Simulation summary

| compound | case | functional | remark | Ru 3d5/2 core-electron binding energy (CEBE) from E<sub>F</sub> on a scale anchored to one measured line [eV] | Ru 3d5/2 BE shift from the substrate signal [eV] |
|---|---|---|---|---|---|
| clean Ru(0001) surface | surface Ru atom (bonded to 9 Ru, and to N and Ti of the adsorbate; 0.1 Å above the adsorbate-free surface's top heavy atom; one of 2 alike) beside the adsorbed product of the step Ti(NMe2)3* → Ti(NMe2)2* + NMe2* (earlier: Ti(NMe2)4 dissociates at its bond to NMe2), θ = 0.99 nm⁻² | RPBE ΔSCF on r2SCAN+rVV10 geometries | its lab check passed, but had no case like this; the product may have lower forms | 279.81 | -0.19 |